First-principles data

compound & symmetry & method & remark & enthalpy of mixing ΔH$_{mix}$ from the I4/mmm end members Ba$_{2}$MgF$_{6}$ and Pb$_{2}$MgF$_{6}$ [meV per atom] \\
\hline
BaPbMgF6 & Cmcm & GAM & doubtful: it includes the strain energy of another functional's geometry & -16.31 \\